DFT results

## Li2RaSiS4 (space group I-42m, #121)
PET-MAD-S 1.6 (machine-learned potential) results
formation energy: -1.54 eV/atom

## Y6Sb3AsSe2 (space group C2, #5)
PBEsol results
formation energy: -1.51 eV/atom

## CsRbLi3I5 (space group Cm, #8)
HSE06 results
formation energy: -1.54 eV/atom

## PdTeSe (space group P3m1, #156)
r2SCAN results
formation energy: -0.33 eV/atom

## MgAg2Zn (space group P4/mmm, #123)
WC results
remark: doubtful: it includes the strain energy of another functional's geometry
formation energy: -0.16 eV/atom

## Rb2PbI4 (space group C2/m, #12)
LDA results
remark: doubtful: it includes the strain energy of another functional's geometry
formation energy: -1.39 eV/atom

## Ba6Na2CdIn3 (space group Immm, #71)
PBEsol results
formation energy: -0.29 eV/atom

## LaScPt2Ge2 (space group P-3m1, #164)
PBEsol results
formation energy: -1.13 eV/atom

## Sc5AuS8 (space group F-43m, #216)
r2SCAN+SOC results
formation energy: -1.93 eV/atom

## Sn2PtS4Se2 (space group C2/m, #12)
PET-OMat-S+D3(BJ) (machine-learned potential) results
formation energy: -0.49 eV/atom

## VW3 (space group Immm)
SevenNet-0 (machine-learned potential) results
formation energy: -0.14 eV/atom

## SrCaAuBi (space group F-43m, #216)
LDA results
formation energy: -0.87 eV/atom

## Cd2Hg4STe5 (space group P3m1, #156)
SOGGA results
formation energy: -0.18 eV/atom

## TaPd6Zn (space group P4/mmm)
HSE06 results
remark: doubtful: it includes the strain energy of another functional's geometry
formation energy: -0.63 eV/atom

## Be2CdZnS4 (space group P3m1)
GAM results
formation energy: -0.44 eV/atom

## In2Bi (space group P63/mmc, #194)
TM results
formation energy: -0.01 eV/atom

## CuPt-ordered GaAlAs2 (space group R3m)
PET-OMat-S (machine-learned potential) results
formation energy: -0.41 eV/atom

## KLiMgTe2 (space group P3m1, #156)
r2SCAN results
formation energy: -1.22 eV/atom

## BaCaZnS3 (space group Cmcm, #63)
LAK results
remark: doubtful: it includes the strain energy of another functional's geometry
formation energy: -1.97 eV/atom

## CuSi (space group Immm)
MS-PBEl results
formation energy: 0.10 eV/atom

## BaSr2SnO (space group P4/mmm)
LAK results
formation energy: -1.58 eV/atom

## BaCa3O4 (space group P4/mmm, #123)
SevenNet-l3i5+D3(BJ) (machine-learned potential) results
formation energy: -2.84 eV/atom

## YAsO3 (space group R3m)
r2SCAN+D3(BJ)-ATM results
formation energy: -2.61 eV/atom

## IrCu (space group R-3m, #166)
r2SCAN results
formation energy: 0.09 eV/atom

## Cr3MnIn2 (space group P4mm)
PBEsol results
remark: doubtful
formation energy: 0.25 eV/atom

## Pb4CdSe2Te3 (space group R3m, #160)
r2SCAN+rVV10 results
formation energy: -0.54 eV/atom

## Hf2ZrS2Se4 (space group C2/m, #12)
rVV10 results
formation energy: -1.43 eV/atom

## Mg2TiO4 (space group C2/m)
SCAN+rVV10 results
remark: doubtful: it includes the strain energy of another functional's geometry
formation energy: -3.17 eV/atom
observed: Mg2TiO4 (Fd-3m): formation enthalpy -2164 kJ/mol (298 K)

## Cs2Al2N2S (space group C2/m)
TM results
formation energy: -0.84 eV/atom

## Cd3HgSb4AsP3 (space group Cm, #8)
MACE-MPA-0 (machine-learned potential) results
formation energy: 0.12 eV/atom

## YCuIn (space group P63/mmc, #194)
PBEsol results
formation energy: -0.40 eV/atom

## Rh3PdGa2 (space group P2/m, #10)
PBEsol results
formation energy: -0.46 eV/atom